Crystal	Symmetry	System	Theory	Remark	Result
ZnF2(101)	-	reaction Zn(hfac)* + F* → Zn vacancy + ZnF(hfac)(g) at a top Zn atom (originally bonded to 5 F), 1.32 nm² cell	r2SCAN+rVV10	not checked against measurements	energy to desorb the etch product 3.91 eV
aqueous oxidation of the Ge-Ge bond of GeH3-GeH3 (a cluster model of germanium) by H2O2 with HF	-	microsolvated by 3 additional waters, 1 M etchant with its components preassociated, oxidation in a single step	LC-ωPBE-D3(BJ)/SMD//B3LYP-D4	this method missed its lab check	free energy of the pre-reaction complex with respect to the isolated reactants at 25 °C 22.2 kJ mol⁻¹; ΔG‡ (separated-reactant reference), 2 Ge-O bonds form while Ge-Ge and O-O break and H transfers, 25 °C 196.6 kJ mol⁻¹; Gibbs energy ΔG of the post-reactive complex relative to the reactants at infinite separation (25 °C) -339.8 kJ mol⁻¹
beta-Si₃N₄	-	complex formed by interstitial O and P at the Si position (Oᵢ–P_Si), net magnetization 1 μB (q = 0), 0 μB (q = -1)	r²SCAN	it has rearranged away from the named sites; this method missed its lab check	ε(0/-) − E_v 1.08 eV; E_c − ε(0/-) 3.91 eV
orthorhombic MoN	Pnma	P at a vacancy trap on the N sublattice, phosphorus with 6 Mo and 6 N in its coordination shell	PBEsol on rescaled r2SCAN geometries	not checked against measurements; the small cell strains the interstitial, raising its energy	binding energy of interstitial phosphorus to the vacancy excluding ZPE (positive for attraction) 4.33 eV; energy released when the vacancy captures an interstitial P atom (positive if exothermic, with r²SCAN zero-point correction) 4.32 eV
polar orthorhombic (Pca21) HfO₂ with Al on 6.25% of the cation sites and Mo on 3.12% of the cation sites	-	zero external stress, random alloy modelled by one Hf₂₉Al₂MoO₆₄ SQS	r2SCAN+rVV10	not checked against measurements	direction-averaged optical permittivity 4.79
centrosymmetric orthorhombic (Pbcn) HfO₂ with Ti dopants on 12.5% of the metal sites	-	-2% biaxial strain relative to the polar phase's (001) plane, lowest-energy orientation for this phase, one Hf₂₈Ti₄O₆₄ SQS cell	DFT-LDA	not checked against measurements	minimum pseudocubic lattice parameter 4.838 angstrom; intermediate pseudo-cubic cell parameter 5.053 angstrom; maximum pseudocubic lattice parameter 5.624 angstrom
hexagonal BN	-	complex formed by N on the B site and Al at the B position (N_B–Al_B), at the measured lattice, charge +1, spin 1/2, about C1 symmetry, nucleus: Al with 4 N at 1.74 to 2.04 Å, part of the defect, 2.75 Å from the atom with the most spin	HSE	the sign means little, as η is near 1	²⁷Al quadrupolar coupling constant 13.1 MHz; EFG asymmetry parameter η 0.93
SiO₂(101) (α-cristobalite, 4.9 single silanols/nm²)	-	band of the Si-O stretch of OH bonded to La and Si (one mode per cell) at the reacting site after the step La-O-H* + Hf(NMe2)4 → La-O-Hf(NMe2)3* + HNMe2 (earlier: LaCp3 binds at O-H and loses Cp as CpH, then H2O replaces the grafted group's Cp with OH, releasing CpH (twice)), simulation cell of 1.6 nm²	GGA-PBEsol	not checked against measurements; another conformer than in r2SCAN+rVV10; other bonds also changed, which the equation doesn't show; the product may have lower forms	surface-normal component of the infrared intensity per cell 22 km/mol
hydroxylated alpha-Al₂O₃ (0001) carrying 15.3 × 10¹⁴ bridging OH/cm²	-	band of the O-H stretch of weakly hydrogen-bonded OH bonded to two Al (the higher in wavenumber of 2 such; one mode per cell) at the reacting site before the step O-SiMe3* + TiCl4 → O-TiCl3* + SiMe3Cl (earlier: SiMe3(NMe2) binds at O-H and loses NMe2 as HNMe2), simulation cell of 1.4 nm²	rev-vdW-DF2	such values missed their lab check in r2SCAN+rVV10	ν̃_harm 3753 cm⁻¹
single Zn adatom on bare rutile TiO2(110)	-	adsorption only, no surface reaction	rev-vdW-DF2	the same calculation in r2SCAN+rVV10 missed its lab check; depends on the slab's thickness	energy released on adsorbing a free atom from vacuum (positive if exothermic) 0.29 eV
otherwise hydrogen-covered silicon (110) face	-	band of the rock of GeH3 bonded to Si (mixed with the motion of the slab's own bonds; 2 modes per cell) at the reacting site after the step GeH4(g) → GeH3* + H* (at two bonded surface atoms (bare Si and bare Si)), simulation cell of 1.3 nm²	r2SCAN+rVV10	not checked against measurements; the product may have lower forms	surface-normal component of the infrared intensity per cell 1.2 km/mol
single cobalt adatom on the (100) surface of copper with quarter-monolayer sulfur coverage	-	-	r2SCAN+rVV10	not checked against measurements; the added element's arrangement is assumed	hopping barrier along the easiest diffusion direction 0.896 eV
In-Zn-O in the amorphous phase (In:Zn at. ratio 1:1)	-	In atom (bonded to 4 O; 3.79 Å from the defect) at an O vacancy holding two H (charge +2; as one H on metal and a hydroxyl; the missing O was bonded to 3 In and 1 Zn; nearest metals Zn at 1.8 Å, In at 2.2 Å, In at 2.3 Å, In at 2.8 Å and In at 3.0 Å)	r²SCAN	such values missed their lab check, which had only other elements; a learned potential made the glass	¹¹⁵In quadrupolar coupling constant C_Q 313 MHz; EFG asymmetry parameter η 0.26
cubic RhAl	Pm3̄m	Mn impurity, chemical potentials bounded by the elemental phases or spontaneous vacancy formation, competing compounds not considered	r²SCAN	this method missed its lab check	equilibrium activation energy for diffusion by the Al vacancy mechanism, relative to its most stable site (Rh-rich limit) 2.68 eV; equilibrium activation energy for diffusion by the Al vacancy mechanism, relative to its most stable site (Al-rich limit) 5.09 eV
H at an interstitial site in amorphous In-Ga-Sn oxide (In:Ga:Sn = 4:1:1 at. ratio)	-	155-atom model no. 6	HISS	a learned potential made the glass; the activation energy is too high, to judge by measurements on In-Ga-Zn oxides	long-range migration barrier from the lowest-energy site, charge state +1 1.57 eV
atomic N adsorbate on the Ti(0001) slab	-	N at 1.9 at./nm², strongest binding site	RPBE on rescaled rev-vdW-DF2 geometries	the same calculation in rev-vdW-DF2 missed its lab check on pure metals; magnetic, but relaxed without spin	N adsorbate formation energy relative to NH₃(g) less 3/2 H₂(g) (negative means exothermic) -1.65 eV
amorphous Ga-Zn oxide (Ga:Zn = 5:1)	-	Zn atom (neighbours O at 1.86, 1.87, 2.11 and 2.42 Å; nearest metal Ga at 2.81 Å; 2.44 Å from the defect) at an O vacancy (charge +2; the missing O was bonded to 2 Ga and 1 Zn; nearest metals Ga at 1.8 Å, Zn at 2.4 Å, Ga at 2.5 Å, Ga at 3.2 Å and Ga at 3.5 Å)	LAK on r2SCAN geometries	such values missed their lab check; a learned potential made the glass	C_Q (e²qQ/h) of ⁶⁷Zn -45.9 MHz; EFG asymmetry parameter η 0.87
4H-SiC	P63mc	Sc on Si's site next to Ti on Si's site, 4H polytype, charge -1, on the Si site with 4 C at 1.88 to 1.89 Å	r²SCAN	-	Bader partial charge q on one carbon atom lying 1.3 Å from the defect center -2.33 e; mean Bader charge per atom for 2 C atoms lying 2.5 Å from the defect center -2.54 e; mean Bader charge per atom for 2 C atoms lying 2.6 Å from the defect center -2.65 e; mean Bader charge per atom for 2 Si atoms lying 2.7 Å from the defect center 2.75 e; Bader charge on a single C atom at 3.4 Å from the defect centre, the lower of 2 distinct values there -2.72 e; Bader charge of one C atom 3.4 Å from the defect center (higher value of the 2 types at that distance) -2.52 e
ligand redistribution IrH₃F₃(g) + AlH₃(g) → IrH₄F₂(g) + AlH₂F(g)	-	-	transition-state theory with Eckart tunneling on PW6B95-D3(BJ)//ωB97X-D3(BJ)	not checked against measurements; in ωB97M-V at 300 °C it's limited by collisions, so only an upper bound; a species has a lower, rearranged form; overstated, as the saddle lies below the reactants; the pair may be trapped as a complex; strong spin-orbit coupling is left out; a species is a high-lying quartet, not what would really form	log10 k at 100 °C (high-pressure limit, k in cm³ molecule⁻¹ s⁻¹) -9.4; log10 k at 200 °C (high-pressure limit, k in cm³ molecule⁻¹ s⁻¹) -9.3; log10 k at 300 °C (high-pressure limit, k in cm³ molecule⁻¹ s⁻¹) -9.3; log10 k at 400 °C (high-pressure limit, k in cm³ molecule⁻¹ s⁻¹) -9.2
conversion of adsorbed Si₂H₆ to 2 SiH₃ adsorbates on acac/Ru(0001) at a surface ligand density of 2.5 nm⁻²	-	1.59 nm² cell, acac: acetylacetonate	harmonic transition-state theory on RPBE//rev-vdW-DF2	any barrier to entering the layer is left out	common logarithm of the reaction probability per surface collision from the gas phase at 300 °C, layer blocking not included 0.0
the reaction MoH2Cp2* → MoHCp2* + H* on Si-terminated tetragonal MoSi2(112) precovered with 7.3 H per nm²	-	1.65 nm² cell	rev-vdW-DF2	this method missed its lab check on clean surfaces' barriers; the surface itself rearranges	E_a from the adsorbed reactant 0.63 eV
monoclinic BiSbTe₃	P2/m	interstitial B (Bᵢ), ordered phase of the alloy	HSE	an unsure finite-size correction; a charge may not be stable; a lower state may be missing; spin-orbit coupling matters here, and is left out; this method missed its lab check	ε(3+/+) − E_v 0.29 eV; E_c − ε(3+/+) 0.35 eV
electron-impact cracking of Cr(CO)₅(N₂) gas to Cr(CO)₄(N₂)⁺ + CO + 2e⁻	-	-	ωB97M-V//ωB97X-D3(BJ)	far from the other functionals; the double hybrid and the other functionals disagree; a ground state's spin is unsure	thermochemical threshold E_th(0 K) 8.46 eV
regular Ge-Ge bond with an added F atom near the nitrided GeO₂/Ge(001) interface	-	at a depth of 1.1 Å in the Ge from interface 2	HSE	one site in one model; one charge is only metastable; the passivant doesn't stay bonded at the defect; this method missed its lab check	(0/-1) charge transition level above the Ge VBM -0.04 eV